{"compound": "Fm-3m Na2Te(111) on I4/mcm RbN3(001)", "method": "r²SCAN+rVV10 with HSE06 band edges", "valence offset (film less substrate) [eV]": 1.33, "conduction offset (film less substrate) [eV]": -1.50}
{"compound": "rock-salt MgO(100)/tetragonal Ba2ZrO4(001) junction", "method": "r²SCAN+rVV10 with HSE06 band edges", "valence offset (film less substrate) [eV]": 0.123, "conduction offset (film less substrate) [eV]": 2.21}